1. Cl diffusion along the coincidence interface of Ir(111) with two sheets of graphene, coincidence lattice of 13:16 surface meshes, azimuthal rotation 13.9°, graphene strained by -0.5% and -0.5%: rev-vdW-DF2 (remark: the same calculation in r2SCAN missed its lab check; an idealized interface) energy change on segregation from the lowest-energy site in bulk Ir (negative if energetically favourable) -4.19 eV
2. a-SiO2 with OH (reconstructed) + 4.1 HCl nm⁻², recoil ejection of SiCl2 from the surface, one trajectory at 0 K in a 1.45 nm² cell, SiCl2 recoiling as a unit along the outward normal with 24.4 eV, with 2 Si-O bonds to the surface and Si 2.29 Å under the highest atom, departing fragment: kicked atoms with clinging ligands, less any broken away: r2SCAN molecular dynamics (remark: a learned potential made the glass) restoring force on the departing fragment at 76.45 fs -3.02 eV/Å, restoring force on the departing fragment at 91.45 fs 2.77 eV/Å, restoring force on the departing fragment at 107.95 fs -0.60 eV/Å
3. beta-Si3N4 (P63/m), substitutional magnesium on the silicon site neighboring substitutional hafnium on the silicon site, defect charge of 0: DFT-r2SCAN (remark: such values missed their lab check) N 1s EB(defective) − EB(pristine) in the initial-state picture for an atom 1.2 Å from the defect centre -1.69 eV, N 1s EB(defective) − EB(pristine) in the initial-state picture for an atom 2.1 Å from the defect centre 2.45 eV, N 1s EB(defective) − EB(pristine) in the initial-state picture for an atom 2.2 Å from the defect centre 2.70 eV, N 1s EB(defective) − EB(pristine) in the initial-state picture for an atom 2.4 Å from the defect centre -1.65 eV, N 1s EB(defective) − EB(pristine) in the initial-state picture for an atom 2.5 Å from the defect centre -0.63 eV, Si 2p EB(defective) − EB(pristine) in the initial-state picture for an atom 2.8 Å from the defect centre -0.85 eV
4. alpha-Al2O3 (R-3c), vacancy on the oxygen sublattice neighboring substitutional calcium on the aluminum site, most favourable atomic arrangement for each defect charge: DFT-HSE06 (remark: the supercell may bias an open shell's anisotropy; not checked against measurements) P_min (q = 0), lowest principal value of the elastic dipole tensor Pij (P > 0 for expansion) 9.3 eV, second-largest principal component of the elastic dipole tensor for charge state 0 (positive if the defect expands the lattice) 15.0 eV, maximum eigenvalue of the elastic dipole tensor Pij for q = 0 (positive = expansive) 19.0 eV
5. (111) surface of TiN with a full oxygen overlayer where the next nitrogen layer would lie and hydrogen on every third oxygen atom, Cl atom (in Cl5Si2; bonded to Si; one of 5 alike) of the adsorbed product of the step O-H* + Si2Cl6 → O-Si(SiCl3)Cl2* + HCl (SiCl3 = trichlorosilyl), θ = 1.08 nm⁻²: RPBE ΔSCF on r2SCAN+rVV10 geometries (remark: its lab check passed, but had no case like this; an idealized termination; the product may have lower forms; the hole is probably overscreened in this small cell; a charge-transfer final state, so the main line may lie higher) Cl 2p3/2 binding energy (referenced to the Fermi level, calibrated to one measured line) 200.49 eV
6. gas-phase dissociative electron attachment e⁻ + MnCp(CO)2(NCMe) → Mn(CO)2(NCMe) + Cp⁻, NCMe: acetonitrile: B2GP-PLYP-D3(BJ)//ωB97X-D3(BJ) (remark: not checked against measurements; the double hybrid and the other functionals disagree) Eth (thermochemical, 0 K) 3.76 eV
7. wurtzite GaN, substitutional lithium on the gallium site neighboring substitutional indium on the gallium site, charge -1, spin 1/2, about Cs symmetry, nucleus: In with 4 N at 2.08 to 2.13 Å, part of the defect, 5.05 Å from the atom with the most spin: DFT-HSE06 (remark: the isotropic part lacks core polarization) smallest-magnitude principal component of the indium-115 hyperfine interaction -3.78 MHz, A(¹¹⁵In) principal value (second largest in magnitude) -12.8 MHz, largest-magnitude principal component of the indium-115 hyperfine interaction -13.0 MHz
8. cubic ZnS, hydrogen interstitial neighboring substitutional chlorine on the sulfur site, charge 0, C2v symmetry, local vibrational mode: the 3rd highest of 4, a bend or wag of H across its bonds to Zn and Zn: DFT-r2SCAN harmonic frequency shift on replacing the defect's hydrogen with deuterium -192.5 cm-1, harmonic H/D frequency ratio with the defect's H replaced by D 1.376
9. SiO2-covered 4H-SiC(11-20), Si on C's site (charge +2; 0.3 Å into the 4H-SiC from the interface; nearest its centre are Si at 0.0 Å, O at 1.6 Å and C at 1.7 Å) in a stack: PBEsol on HSE06 geometries (remark: atoms' shifts narrowly missed their lab check; one small model of the interface; includes a wider rearrangement of the stack; atoms move off their sites) defect-induced O 1s BE shift in the initial-state approximation (one atom, 3.6 Å from the defect center) 0.44 eV, defect-induced Si 2p core-level binding energy shift (initial-state approximation, mean of 2 atoms at 3.6 Å from the defect centre) 1.18 eV
10. third transition state in the aqueous cleavage of the Si-O bond of Si(NH2)(OH)2-OSiH3 (a cluster model of silicon oxynitride) by acid hydrolysis with H3O⁺, 3 further explicit waters, etchant at 1 mol/L, associative path; at this point: H transfer: B3LYP-D4/C-PCM magnitude of the imaginary vibrational frequency 407 cm-1
11. single Zr atom adsorbed on Al(100): r2SCAN+rVV10 closest Al separation at the energetically most favourable adsorption site 2.71 Å, vertical distance above the outermost atom of the clean surface, at the minimum-energy site 1.63 Å, adatom spin moment magnitude (Hirshfeld) at the preferred adsorption site 0.00 μ_B
12. Ge dangling bond back-bonded to three Ge atoms near the SiO2/Ge(001) interface, 1.1 Å into the Ge from interface 2, total charge 0, reaction: Ge• + H2O → Ge-OH + H: r2SCAN + harmonic transition-state theory (remark: one path at one site in one model; the released atom ends up bonded, not free; a higher saddle may be missing; only H's modes are counted, with one too many at the saddle; no tunnelling; not checked against measurements) forward-rate isotope ratio, H over D, at T = 125 °C 3.1, forward-rate isotope ratio, H over D, at T = 400 °C 1.8, ratio of reverse rate constants for H and D, kr(H)/kr(D), at 125 °C 1.2, ratio of reverse rate constants for H and D, kr(H)/kr(D), at 400 °C 1.1
13. w-AlN, substitutional calcium on the aluminum site neighboring substitutional calcium on the aluminum site, charge 0, spin 1, about C1 symmetry, nucleus: Al with 4 N at 1.84 to 1.89 Å, 1.84 Å from the atom with the most spin, mean of 2 alike: PBEsol on HSE06 geometries aluminum-27 nuclear quadrupole coupling eQV_zz/h 3.76 MHz, Voronoi spin population of the atom 0.000 electrons
14. [La(C6H5O2)(H2O)8]²⁺ = [La(C6H4O2)(H2O)7]⁺ + H2O + H⁺ (aqueous), ligand, in any protonation state: catecholate: LC-ωPBE-D3(BJ)/SMD//B3LYP-D4 with no outer waters and a literature proton hydration energy (remark: the same calculation in ωB97M-V/SMD missed its lab check; the method's mean absolute error on like measurements is 4.1 log units) pKa (25 °C) 7.2
15. ZB InP, substitutional platinum on the indium site, most favourable atomic arrangement for each defect charge: DFT-r2SCAN (remark: the spin is unsure) (0/-1) charge transition level above the VBM 0.69 eV, pressure coefficient of ε(0/-1) − EV -4 meV/GPa, ∂(E_CBM − ε(0/-1))/∂P 89 meV/GPa
16. a-Ga-Zn-O (cation ratio Ga:Zn = 1:2), O atom (bonded to 2 Ga and 1 Zn; 2.82 Å from the defect) at an O vacancy holding one H (charge +1; as H on metal; the missing O was bonded to 1 Ga and 3 Zn; nearest metals Ga at 1.8 Å, Zn at 2.0 Å, Zn at 2.3 Å, Zn at 3.1 Å and Ga at 3.4 Å): DFT-r2SCAN (remark: such values missed their lab check; a learned potential made the glass; includes a lasting rearrangement of the glass) NQCC C_Q for ¹⁷O 4.82 MHz, ηQ 0.19